* a free-standing (100) film of 6 cation layers cut from polar orthorhombic (Pca21) HfO2, polar axis c, 1×2 cell, bare, doped with 1 Nb for Hf and 1 N for O per 51 Å² cell, dopants in the middle layers: LDA on r2SCAN+rVV10 geometries (remark: not checked against measurements; the doped film is only metastable) energy of solution of Nb from monoclinic NbON, releasing monoclinic HfO2 0.635 eV per Nb, absolute change on doping in the vacuum-level difference between the two faces 0.11 eV